Q: What does r2SCAN meta-GGA give for Ba3RhC3N3 (P63/m) (at 2 GPa)?
A: The effective mass of electrons is 0.70 m₀.

Q: What does r2SCAN meta-GGA give for Cd3HgS4 (Amm2) (-0.75% biaxial strain in the (010) plane)?
A: The effective mass of electrons is 0.14 m₀.

Task: estimate the rVV10 result for PbSnS2 (Amm2).
Answer: effective mass of electrons 0.24 m₀

Q: What does N12 give for AgGaTe<sub>4</sub>Zn<sub>2</sub> (#121)?
A: The effective mass of electrons is 0.07 m₀.

Task: estimate the DFT (PBEsol) result for Cd<sub>2</sub>O<sub>8</sub>SnTi<sub>2</sub> (#12).
Answer: effective mass of electrons 0.44 m₀

Task: estimate the MS0 result for cinnabar (mercury(II) sulfide).
Answer: effective mass of electrons 0.72 m₀
Experimentally, HgS (sphalerite, F-43m) has an electron mass of 0.045 m_e.

Q: What does DFT (PBEsol) give for GaMg<sub>2</sub>N<sub>4</sub>Sb (#26)?
A: The effective mass of electrons is 0.14 m₀.

Q: What does DFT-LDA give for Al<sub>6</sub>Si<sub>5</sub> (#167)?
A: The effective mass of electrons is 0.23 m₀.

Task: estimate the r2SCAN meta-GGA result for GeSi2O6 (C222) (+0.8% biaxial strain in the (001) plane).
Answer: effective mass of electrons 0.54 m₀

Q: What does r2SCAN meta-GGA give for AuGeRhS<sub>4</sub> (#74)?
A: The effective mass of electrons is 0.35 m₀.

Task: estimate the r2SCAN+D3(BJ) result for sulfurous anhydride (SO<sub>2</sub>) (#41).
Answer: effective mass of electrons 2.41 m₀

Task: estimate the r2SCAN meta-GGA result for Ba2TiGeO6 (P4/mmm).
Answer: effective mass of electrons 0.39 m₀